Simulation summary

With PBEsol, we obtain for Mg2STe (P3m1) a computed band gap of 1.47 eV. With PBE0@PBE, we obtain for a sheet of ZrSe2 (+2.4% uniaxial strain along a shortest lattice vector) a computed band gap of 1.92 eV.